When an unsupported (100) film with a thickness of 1.02 nm, made of ruthenium monosilicide (space group Pm3̄m) (7 atomic layers, both faces Si-terminated, 300 K, current along [010]) is calculated with PBEsol on rescaled r²SCAN geometries (remark: not checked against measurements; functionals differ widely on its moments), the G_ball/W (ΔEF = -0.2 eV) is 9.54 G₀/nm, the G_ball/W (ΔEF = -0.1 eV) is 11.2 G₀/nm, the G_ball/W (ΔEF = +0.1 eV) is 11.1 G₀/nm and the G_ball/W (ΔEF = +0.2 eV) is 10.6 G₀/nm. We ran ωB97X-D3(BJ) on the gas-phase abstraction reaction of H atoms with SiH₄ to give SiH₃ and H₂ and found that its first reactant's reacting Si–H bond length is 1.48 Å, its first-reactant Mayer bond order for the Si–H bond that undergoes reaction is 0.96 and its atomic charge of Si in the first reactant from Hirshfeld population analysis is 0.29 e. When the reaction SiH3CH3(g) → SiH2CH3* + H* (dissociative adsorption; SiH2CH3 goes to the Ge atom and H to the Si atom) at neighbouring atoms of two dimers in one row (bare Si and bare Ge) on clean Si(001)-(2×1) surface (2.36 nm² cell) is calculated with rev-vdW-DF2//r²SCAN+rVV10 (remark: not checked against measurements; a state with two lone dangling bonds may have a lower, spin-polarized form), the energy of the product relative to the separated reactants is -1.47 eV. When an adlayer of NH3 on Sc/Si-terminated ScSi(010) (axes c < a < b) (1.16 nm² cell) is calculated with rev-vdW-DF2 (remark: at best metastable in rev-vdW-DF2; the program warned about an electronic state), the WF at 8.6 per nm² is 2.51 eV and the average net Bader charge on each adsorbate at 8.6 nm^-2 is -0.17 e. When an O atom (bonded to 1 In, 1 Ga and 2 Zn at 1.85 to 2.22 Å) in amorphous InGaZnO4 (defect-free, quenched sample 5) is calculated with LAK on r²SCAN geometries (remark: such values missed their lab check; a learned potential made the glass), the ¹⁷O NMR quadrupolar coupling parameter C_Q is 2.52 MHz. When rutile TiO2 with 1 Y for Ti and 1 interstitial H in 16 formula units (lowest arrangement found, stress-free, space group P1, the ideal rutile cell's axes a ≤ b, single domain at 0 K and fixed strain) is calculated with r²SCAN+rVV10 with PBEsol's Born charges and ε∞ (remark: this method missed its lab check; the rutile cell can't hold a distortion that may lower it; seems to include a switch that may be irreversible; the cell is polar, so this may be a frozen ferroelectric's response; undoped rutile TiO2 comes out much too soft), the c-axis large-signal dielectric constant κ for a ±1 MV/cm field swing is 271, the field-induced polarization at 1 MV/cm along c (stiffer field polarity) is 17.13 μC cm⁻², the dielectric energy density at 1 MV/cm along the stiffer of the ±c directions is 7.63 J/cm³, the P(1 MV/cm) − P(0) along c in the softer sense is 30.62 μC cm⁻² and the stored energy density W at E = 1 MV/cm (E ∥ c, softer sense) is 11.80 J/cm³. When acac adsorbed on Ni/Si-terminated NiSi(010) (axes b < a < c) (acac: acetylacetonate) is calculated with r²SCAN+rVV10//rev-vdW-DF2 (remark: the same calculation in rev-vdW-DF2 missed its lab check), the formation energy taking CH₄(g), H₂O(g) and H₂(g) as reference states is 2.72 eV. When the reaction OH* + BuSH → SBu* + H2O (BuSH = butanethiol) on amorphous TiO₂ with 4.1×10¹⁴ OH/cm² (1.46 nm² cell) is calculated with rev-vdW-DF2//r²SCAN+rVV10 (remark: r2SCAN+rVV10 missed its lab check on barriers; one patch of a glass that a learned potential made), the ETS − EIS, with the adsorbed state as initial state (IS) is 0.34 eV and the saddle-point energy relative to the isolated reactants is -0.64 eV. We ran harmonic transition-state theory on r²SCAN+rVV10//rev-vdW-DF2 on CH₂CH₂OH(a) → CH₂CHOH(a) + H(a) on the Mo(110) facet (remark: the same calculation in rev-vdW-DF2 missed its lab check on barriers) and found that its log10 of the forward rate constant in s⁻¹ at 200 °C is 10.9, its log10 of the forward rate constant in s⁻¹ at 300 °C is 11.2, its log10 of the forward rate constant in s⁻¹ at 400 °C is 11.5 and its common logarithm of the rate constant of the back reaction in s⁻¹ per site, at 300 °C and unit coverages is 5.4. We ran ωB97X-D3(BJ) on gaseous GaMe2(nPr) (name: dimethyl(propyl)gallium) and found that its Ga–C distance (center to ligand) is 1.977 Å, its θ_min(C–Ga–C) is 119 ° and its largest ∠C–Ga–C is 121 °. When an excess Rh atom in non-crystalline Cu₅₀Zr₅₀ (relaxed from the largest voids, mean over sites) is calculated with DFT (r2SCAN) (remark: not checked against measurements; a learned potential made the glass; other atoms move most in some hops), the solution energy at the easiest hop's saddle against bulk Rh is -0.40 eV. When the reaction Al(Me-amd)* → Al* + Me-amd* on Al/Sc-terminated Al3Sc(111) (Me-amd: N,N'-dimethylacetamidinate) is calculated with harmonic transition-state theory on rev-vdW-DF2 (remark: this method missed its lab check on barriers), the log10 of the forward rate constant in s⁻¹ at 200 °C is 8.1, the log10 of the forward rate constant in s⁻¹ at 300 °C is 8.9, the log10 of the forward rate constant in s⁻¹ at 400 °C is 9.4 and the common logarithm of the rate constant of the back reaction in s⁻¹ per site, at 300 °C and unit coverages is 8.0.